First-principles data

We ran DFT-LDA on V_Se^{×} in PScSeZr (R3m) (52-atom cell, μi = μi(pure element)) (remark: doubtful: it includes the strain energy of another functional's geometry) and found that its formation energy E_f is 4.32 eV. When a (11-20) slab of Ho-Cu-Pb compound HoCuPb (P63mc) (4.6 Å thick film) is calculated with MACE-MPA-0 (machine-learned potential), the surface energy is 0.94 J m-2. We ran MEAM (force field) on Ti4Co3 (P63/m) and found that its Voigt–Reuss–Hill shear modulus is 64.49 GPa, its E_Hill is 169.6 GPa, its C11 is 233.8 GPa, its C12 is 110.9 GPa, its C13 is 111.0 GPa and its C33 is 243.2 GPa. When Pd4BiP (palladium bismuth phosphide) (Cm) is calculated with HSE (remark: doubtful: the cell and its end members may not have kept one structure), the mixing energy relative to Pd2P and Pd2Bi in the Cmc21 structure is 13.48 meV per atom.